Simulation summary

According to r²SCAN+rVV10, the etch step (*O)3Si(OH) + H2O(g) → (*O)2Si(OH)2 + *OH (H2O breaking the Si-O back bond, with a neighbouring group of the surface as the proton's relay) on amorphous SiO$_2$ with a free OH density of 1.4 nm⁻² (at the Si atom initially coordinated to four O atoms at 1.62, 1.63, 1.65 and 1.66 Å, breaking the 1.63 Å bond, 1.45 nm² supercell) (remark: one patch of a glass that a learned potential made; one site of one small amorphous model; the surface is metastable, as it has a lower form) has a calculated electronic gap of the starting thin slab model, counting surface states of 5.79 eV.

According to HSE06-D3(BJ)//r²SCAN+rVV10, the reaction N-GaEt2* + NH3 + NH3 → N-GaEt(NH2)* + C2H6 + NH3 (co-reactant's ligand exchange; following N-H* + GaEt3 → N-GaEt2* + C2H6; the grafted Ga is bonded to one N and one NH2 of the surface) on β-Si3N4(0001) with 6.0 NH2 and 6.0 NH per nm² (1.50 nm² cell) (remark: other bonds change too) has a calculated gap between the highest occupied and lowest unoccupied levels of the reacted thin slab (surface states included, any gaseous product removed) of 4.05 eV, a vacuum-aligned highest occupied eigenvalue of the slab in the final state without any gas-phase product of -4.86 eV and a slab LUMO energy relative to vacuum after the reaction step (any gaseous product removed) of -0.81 eV.

According to HSE06-D3(BJ)//r²SCAN+rVV10, the reaction Si-H* + B(OEt)3 → Si-B(OEt)2* + EtOH (ligand exchange on a hydrogen-ended surface) on hydrogen-passivated Si(100)-2×1 surface with one H bonded to each dimer Si atom (cell area 1.18 nm²) (remark: its k-points omit Γ, so the gap may be too wide) has a calculated E$_{gap}$ (thin slab, incl. surface states, before reaction) of 2.12 eV, a slab HOMO energy vs. vacuum before reaction of -5.50 eV, an E$_{LUMO}$ − E$_{vac}$ of the slab before reaction of -3.38 eV, a calculated thin-slab band gap including surface states at the transition state of 2.08 eV, a calculated gap between the highest occupied and lowest unoccupied levels of the reacted thin slab (surface states included, any gaseous product removed) of 2.12 eV and a vacuum-aligned highest occupied eigenvalue of the slab in the final state without any gas-phase product of -4.97 eV.

At the HSE06-D3(BJ)//r²SCAN+rVV10 level, the etch step COF2(g) → COF (on 1 Ge and 1 Si) + F (on 1 Si) (COF2 breaking its C-F bond) on clean, dimer-reconstructed Si$_{0.5}$Ge$_{0.5}$(100) with buckled dimers in a p(2×2) cell (cell area 1.22 nm²) (remark: its k-points omit Γ, so the gap may be too wide; one random arrangement of the alloy) shows a calculated electronic gap of the starting thin slab model, counting surface states of 0.92 eV, a slab HOMO energy vs. vacuum before the reaction step of -5.42 eV, a vacuum-aligned LUMO level of the starting slab of -4.51 eV and a calculated gap between the highest occupied and lowest unoccupied levels of the thin slab with adsorbed products, including surface states of 1.12 eV.